| crystal | space group | case | theory | remark | result |
|---|---|---|---|---|---|
| monoclinic HfO2 | P21/c, #14 | complex formed by a carbon-for-oxygen substitution and a tantalum-for-hafnium substitution (C(O)–Ta(Hf)), charge +2, at a 3-fold site of O, C1 symmetry, local vibrational mode: the only one, mainly a stretch of O-C | r2SCAN meta-GGA | its lab check passed, but had no case like this | ν_harm 917 1/cm; harmonic frequency with ¹³C substituted for ¹²C at the defect C atom 893 1/cm; harmonic LVM frequency with one ¹⁶O located 1.45 Å from the defect C replaced by ¹⁸O 905 1/cm |
| saddle point for the gas-phase SiHCl3 + (CH3)3CNH2 → SiCl3NHC(CH3)3 + H2 protonolysis reaction | - | singlet path | ωB97X-D3(BJ) | - | H–H bond-forming distance 1.05 Å; MBO of the forming H–H bond 0.44 |